When HfTiO4 (hafnium titanate) (No. 7) (+1.5% uniaxial strain along [001], other dimensions held) is calculated with DFT-PBEsol (remark: doubtful), the mean electron mass is 2.70 m_e.

We ran DFT-PBE on In3AlP4 (P-43m) (+2.4% biaxial strain in the (001) plane) and found that its mean electron mass is 0.09 m_e.

We ran MS2 on LuAgPF (R3m) and found that its mean electron mass is 1.09 m_e.

We ran DFT-r2SCAN on 21R-SiC (R3m) and found that its mean electron mass is 0.49 m_e. Measurements on SiC (α, P63mc) find an electron mass of 0.6 m_e (averaged effective mass).

When GaAlN2 (Pmc21) is calculated with DFT-PBEsol, the mean electron mass is 0.24 m_e.

We ran PBEsol+D3 on InGaAlAs3 (No. 8) (+1% uniaxial strain along [001], other dimensions held) and found that its mean electron mass is 0.04 m_e.

When AlB5N6 (No. 189) (+3% uniaxial strain along [1-100]) is calculated with DFT-r2SCAN (remark: doubtful), the mean electron mass is 0.72 m_e.

We ran DFT-PBE on In2GaAlO6 (No. 8) (-0.5% biaxial strain in the (100) plane) and found that its mean electron mass is 0.23 m_e.

We ran PBE+U on BaSrTi2O6 (BST50) (No. 160) (-2% biaxial strain in the (0001) plane) and found that its mean electron mass is 0.70 m_e.

When BaSrPb2O6 (No. 44) is calculated with PBE+U, the mean electron mass is 0.45 m_e.

When CuGaSTe (No. 24) (-2.4% biaxial strain in the (010) plane) is calculated with PBE+D3(BJ) (remark: doubtful: the gap is so narrow that the bands may be inverted), the mean electron mass is 0.07 m_e.

When WMoS4 (No. 160) (+1.5% biaxial strain in the (0001) plane) is calculated with GFN1-xTB (tight binding) (remark: doubtful: it relaxed to a cell whose proportions differ from the given one's by over 8%), the mean electron mass is 0.80 m_e.

We ran DFT-PBE on Ge3Si3N8 (No. 44) (+2% biaxial strain in the (001) plane, other dimensions held) and found that its mean electron mass is 0.39 m_e.

When CsCl-type thallium(I) bromide (No. 221) (on the lattice of TlI) is calculated with DFT-PBEsol, the mean electron mass is 0.23 m_e. Measurements on unstrained TlBr (Pm-3m) find an electron mass of 0.52 m_e (polaron mass, cyclotron resonance).

When LaTaO4 (lanthanum tantalate) (No. 13) is calculated with DFT-PBE, the mean electron mass is 1.74 m_e.

We ran DFT-r2SCAN on Cu2PbGeS4 (I-4) (+2.4% biaxial strain in the (001) plane) (remark: doubtful) and found that its mean electron mass is 0.39 m_e.

When a 2D form of In2GaSe3 (+1% uniaxial strain along a shortest lattice vector, other dimensions held) is calculated with DFT-PBEsol, the mean electron mass is 0.17 m_e.

When CaMnO2 (No. 141) is calculated with DFT-PBE (remark: doubtful), the mean electron mass is 1.16 m_e.

We ran DFT-r2SCAN on Sr2HfTiO6 (No. 123) (-0.5% uniaxial strain along [100]) and found that its mean electron mass is 0.69 m_e.

We ran DFT-PBE on LaYAl2O6 (No. 155) (-2.4% biaxial strain in the (0001) plane, other dimensions held) (remark: doubtful) and found that its mean electron mass is 1.14 m_e.

When ScGaN2 (No. 166) (on the lattice of ScInN2) is calculated with revPBE, the mean electron mass is 0.57 m_e.

When LuTaO4 (Pc) is calculated with RPBE, the mean electron mass is 1.76 m_e.

We ran GLLB-SC on AuScO2 (P63/mmc) and found that its mean electron mass is 0.66 m_e.

When Ga5P2As2Sb (I-4m2) is calculated with DFT (LDA), the mean electron mass is 0.06 m_e.

When Ca2OF2 (No. 65) (on the lattice of Sr2OF2) is calculated with DFT-PBE, the mean electron mass is 0.55 m_e.

When Cu4In3GaO8 (No. 10) (+1% uniaxial strain along [100]) is calculated with DFT (LDA) (remark: doubtful: the gap is so narrow that the bands may be inverted), the mean electron mass is 0.46 m_e.

When Cd3Be3SSe5 (No. 156) (-3% biaxial strain in the (0001) plane) is calculated with DFT-PBE, the mean electron mass is 0.14 m_e.

When Cd4SiS6 (No. 9) (+3% shear strain between [010] and [001]) is calculated with PBE+D4, the mean electron mass is 0.19 m_e.

When YSc2InN4 (No. 10) (+1% uniaxial strain along [001], other dimensions held) is calculated with DFT-PBEsol, the mean electron mass is 0.28 m_e.

When Ti2N2O (Cmc21) is calculated with DFT-r2SCAN, the mean electron mass is 0.92 m_e.

When TaNbO5 (Pm) (+2% uniaxial strain along [100]) is calculated with rev-vdW-DF2 (remark: doubtful), the mean electron mass is 0.72 m_e.

When Pb2ZrSnO6 (No. 225) is calculated with PW91, the mean electron mass is 0.29 m_e.